{"compound": "an O vacancy near the interface of Al2O3 on In-terminated InP(001)", "system": "0.1 Å into the amorphous Al2O3 from interface 1, the upper cation-terminated (001) face of InP against Al2O3, at a site bonded to 1 Al + 2 In", "method": "hybrid DFT (HSE06)", "remark": "one site in one model; this method missed its lab check", "isotropic In-115 hyperfine coupling of the atom with the most spin (charge state +1) [MHz]": 612.1}
{"compound": "gallium vacancy near the interface of Al2O3 with the As-terminated (001) surface of In0.5Ga0.5As", "system": "2.4 Å into the In0.5Ga0.5As from interface 1, the upper As-terminated (001) face of In0.5Ga0.5As against Al2O3, site bonded to 4 As", "method": "hybrid DFT (HSE06)", "remark": "one site in one model; the carrier is trapped on other atoms nearby; this method missed its lab check", "isotropic In-115 hyperfine coupling of the atom with the most spin (charge state -2) [MHz]": 4045.9}